Simulation summary

When Ta5W4Rh in P4/mmm is calculated with r2SCAN, the reflectivity at 450 nm is 50 %, the reflectivity at 550 nm is 55 %, the reflectivity at 633 nm is 60 % and the reflectivity at 650 nm is 61 %. We ran r2SCAN+rVV10 on LiTeI4 in Cccm and found that its reflectivity at 450 nm is 39 %, its reflectivity at 550 nm is 52 %, its reflectivity at 633 nm is 53 % and its reflectivity at 650 nm is 53 %. When SnRh3Sr3 in Cmcm is calculated with r2SCAN, the reflectivity at 450 nm is 45 %, the reflectivity at 550 nm is 53 %, the reflectivity at 633 nm is 54 % and the reflectivity at 650 nm is 53 %. When Ti2VIr in P4/mmm is calculated with r2SCAN, the reflectivity at 450 nm is 48 %, the reflectivity at 550 nm is 53 %, the reflectivity at 633 nm is 58 % and the reflectivity at 650 nm is 59 %. When Y3MgIr8 in R3m is calculated with r2SCAN, the reflectivity at 450 nm is 69 %, the reflectivity at 550 nm is 69 %, the reflectivity at 633 nm is 70 % and the reflectivity at 650 nm is 69 %. We ran r2SCAN+rVV10 on Bi2Ga2Cs in I4/mmm and found that its reflectivity at 450 nm is 40 %, its reflectivity at 550 nm is 41 %, its reflectivity at 633 nm is 44 % and its reflectivity at 650 nm is 45 %. When Zn2CuPtMg2Sc2 in P-4m2 is calculated with r2SCAN, the reflectivity at 450 nm is 36 %, the reflectivity at 550 nm is 42 %, the reflectivity at 633 nm is 58 % and the reflectivity at 650 nm is 62 %. When Sn4AgSe5 in I4/m is calculated with r2SCAN+rVV10, the reflectivity at 450 nm is 58 %, the reflectivity at 550 nm is 59 %, the reflectivity at 633 nm is 59 % and the reflectivity at 650 nm is 57 %. When RuTiBaP2 in I-4m2 is calculated with r2SCAN, the reflectivity at 450 nm is 37 %, the reflectivity at 550 nm is 38 %, the reflectivity at 633 nm is 46 % and the reflectivity at 650 nm is 46 %. We ran r2SCAN on Zn2Ag3Ca2 in C2/m and found that its reflectivity at 450 nm is 62 %, its reflectivity at 550 nm is 68 %, its reflectivity at 633 nm is 73 % and its reflectivity at 650 nm is 74 %. We ran r2SCAN on Y2Rh5InB2 in P4/mbm and found that its reflectivity at 450 nm is 45 %, its reflectivity at 550 nm is 49 %, its reflectivity at 633 nm is 50 % and its reflectivity at 650 nm is 50 %. When La6Au3N2 in I4/mmm is calculated with r2SCAN, the reflectivity at 450 nm is 32 %, the reflectivity at 550 nm is 48 %, the reflectivity at 633 nm is 53 % and the reflectivity at 650 nm is 53 %. We ran r2SCAN on AlNi7P2 in I4/mmm and found that its reflectivity at 450 nm is 54 %, its reflectivity at 550 nm is 58 %, its reflectivity at 633 nm is 61 % and its reflectivity at 650 nm is 62 %. We ran r2SCAN on Zn5Au5Pd2 in C2/m and found that its reflectivity at 450 nm is 51 %, its reflectivity at 550 nm is 74 %, its reflectivity at 633 nm is 84 % and its reflectivity at 650 nm is 84 %. When La8InAl2 in Immm is calculated with r2SCAN, the reflectivity at 450 nm is 64 %, the reflectivity at 550 nm is 66 %, the reflectivity at 633 nm is 66 % and the reflectivity at 650 nm is 65 %. When Al2AuPd6 in C2/m is calculated with r2SCAN, the reflectivity at 450 nm is 55 %, the reflectivity at 550 nm is 60 %, the reflectivity at 633 nm is 61 % and the reflectivity at 650 nm is 62 %. We ran r2SCAN on MoW2Ta3 in P4/mmm and found that its reflectivity at 450 nm is 49 %, its reflectivity at 550 nm is 48 %, its reflectivity at 633 nm is 54 % and its reflectivity at 650 nm is 56 %. We ran r2SCAN+rVV10 on YGeBi in Cmcm and found that its reflectivity at 450 nm is 53 %, its reflectivity at 550 nm is 52 %, its reflectivity at 633 nm is 57 % and its reflectivity at 650 nm is 58 %. When IrMgLa2Ca in P4/mmm is calculated with r2SCAN, the reflectivity at 450 nm is 46 %, the reflectivity at 550 nm is 57 %, the reflectivity at 633 nm is 54 % and the reflectivity at 650 nm is 54 %. When dihafnium sulfide in P-3m1 is calculated with r2SCAN, the reflectivity at 450 nm is 51 %, the reflectivity at 550 nm is 50 %, the reflectivity at 633 nm is 47 % and the reflectivity at 650 nm is 47 %. When AgLa2O2 in I4/mmm is calculated with r2SCAN, the reflectivity at 450 nm is 25 %, the reflectivity at 550 nm is 22 %, the reflectivity at 633 nm is 24 % and the reflectivity at 650 nm is 23 %. We ran r2SCAN on InCu2La2 in Cmmm and found that its reflectivity at 450 nm is 50 %, its reflectivity at 550 nm is 54 %, its reflectivity at 633 nm is 53 % and its reflectivity at 650 nm is 54 %. We ran r2SCAN on CaZnGaAl2 in I4mm and found that its reflectivity at 450 nm is 58 %, its reflectivity at 550 nm is 60 %, its reflectivity at 633 nm is 55 % and its reflectivity at 650 nm is 54 %. When In5CrMg in P4/mmm is calculated with r2SCAN, the reflectivity at 450 nm is 73 %, the reflectivity at 550 nm is 72 %, the reflectivity at 633 nm is 73 % and the reflectivity at 650 nm is 74 %.